rhombohedral KBiSeTe (space group R3m), (11-20) facet, 8.7 Å thick by r2SCAN meta-GGA -> CBM depth below vacuum 2.86 eV
BiIn2GaS6 (space group P21/m), (010) surface, 7.6 Å film by r2SCAN+D4 -> CBM depth below vacuum 4.18 eV
rhombohedral CdZn2S2Se (space group R3m), (11-20) facet, 5.9 Å thick by r2SCAN meta-GGA -> CBM depth below vacuum 3.60 eV
trigonal CdHgSSe (space group P3m1), (11-20) facet, 6.3 Å thick by HSEsol -> CBM depth below vacuum 4.01 eV
Mg2C3 (space group C2/m), (010) surface, 9.3 Å film by DFT-LDA -> CBM depth below vacuum 2.85 eV
MoSSe (space group Pmmn), sheet, 1 layer by HSE06+D3 -> CBM depth below vacuum 3.86 eV
M-type GdTaO4 (space group C2/c), (110) surface, 9.6 Å film by HSEsol -> CBM depth below vacuum 0.97 eV
trigonal CsLiTeCl6 (space group P312), (11-20) facet, 9.9 Å thick by HSE03 -> CBM depth below vacuum 4.69 eV
orthorhombic Cd4HgS3Se2 (space group Imm2), (100) facet, 8.4 Å thick by TM -> CBM depth below vacuum 4.34 eV
LiO2 (space group Pbca), (001) surface, 7.4 Å film by vdW-DF-cx -> CBM depth below vacuum 4.62 eV
In2GaAlTe4 (space group C2), (100) surface, 10.5 Å film by HSE06 hybrid DFT (remark: doubtful: the cells may differ in a second way, such as a distortion that only some of them made, so their differences needn't come from the stated change) -> CBM depth below vacuum 4.74 eV
cubic Cs2ScAgF6 (space group Fm-3m), (110) facet, 12.6 Å thick by GGA-PBEsol -> CBM depth below vacuum 3.24 eV
thortveitite-type Mn2As2O7, (110) facet, 15.7 Å thick by r2SCAN+rVV10 (remark: not the ground state) -> CBM depth below vacuum 4.19 eV
Na3LiWO5 (space group P-1), (010) surface, 11.4 Å film by GGA-PBEsol -> CBM depth below vacuum 1.30 eV
orthorhombic CsRbTlBi (space group Imm2), (010) facet, 15.7 Å thick by r2SCAN meta-GGA -> CBM depth below vacuum 1.99 eV
orthorhombic BaMgF4 (space group Cmcm), (010) facet, 7.2 Å thick by GGA-PBEsol -> CBM depth below vacuum 1.59 eV